ScGaAlN₃ [I4mm, No. 107] by GGA-PBEsol (remark: doubtful) => electron effective mass m* 0.24 m_e
ordered CsI₀.₅Br₀.₅ [Pmmm, No. 47], 3 + 3 superlattice by GGA-PBEsol => electron effective mass m* 0.30 m_e
InGaPAs [Pmm2, No. 25], 1 + 1 superlattice by r2SCAN+rVV10 => electron effective mass m* 0.06 m_e
A-type Y2O3 [P-3m1] by r²SCAN => electron effective mass m* 0.79 m_e
In₂AlGaP₂As₂ [Pm, No. 6], 3 + 3 superlattice by GGA-PBE => electron effective mass m* 0.05 m_e
Li2Cu2TiS4 [Cm], 2 + 2 superlattice by PBE+rVV10L => electron effective mass m* 1.30 m_e
Y₄AlInN₆ [Pmmn, No. 59], 2 + 2 superlattice by GGA-PBE => electron effective mass m* 0.34 m_e
Al₄PAs₂Sb [Amm2, No. 38] by GGA-PBE => electron effective mass m* 0.14 m_e
CdZnS2 [P-4m2] by revPBE => electron effective mass m* 0.15 m_e
PtAs₂ [C2/c, No. 15] by GLLB-SC (remark: doubtful: the k-points may have missed a band edge, or a crossing of bands) => electron effective mass m* 0.27 m_e
MoWSSe₃ [P3m1, No. 156], 1 + 1 superlattice by r2SCAN+rVV10 => electron effective mass m* 0.52 m_e
BaSrZrSnO₆ [Pmmm, No. 47], 1 + 1 superlattice by GGA-PBE => electron effective mass m* 0.40 m_e
Mg₂ZnCdTe₄ [P4̄m2, No. 115], 1 + 1 superlattice by GGA-PBEsol => electron effective mass m* 0.12 m_e
CdMgZn₂Se₂S₂ [Cmm2, No. 35], 1 + 1 superlattice by GLLB-SC => electron effective mass m* 0.18 m_e
SnPtS4 [C2/m] by DFT-LDA => electron effective mass m* 0.40 m_e
MgZnCd₂Se₄ [Pc, No. 7], 2 + 2 superlattice by GGA-PBE => electron effective mass m* 0.10 m_e
Zn4TeSSe2 [P3m1], 2 + 2 superlattice by rev-vdW-DF2 => electron effective mass m* 0.09 m_e
ordered Sn₀.₅Si₀.₅O₂ [Pmn2₁, No. 31] by GGA-PBEsol => electron effective mass m* 0.30 m_e
K₂PtS₂ [Immm, No. 71] by GGA-PBE => electron effective mass m* 0.61 m_e
RbKNb2O6 [P4mm], 1 + 1 superlattice by GGA-PBE (remark: doubtful) => electron effective mass m* 0.50 m_e
In3GaTe2S2 [P3m1] by optB86b-vdW => electron effective mass m* 0.11 m_e
ordered Cd₀.₅Hg₀.₅S [Pmn2₁, No. 31] by GGA-PBEsol (remark: doubtful: the gap is so narrow that the bands may be inverted) => electron effective mass m* 0.04 m_e
CdHgZn2Se4 [P3m1], 1 + 1 superlattice by mBJ => electron effective mass m* 0.15 m_e
AlGaPAs [P4̄m2, No. 115], 4 + 4 superlattice by GLLB-SC => electron effective mass m* 0.34 m_e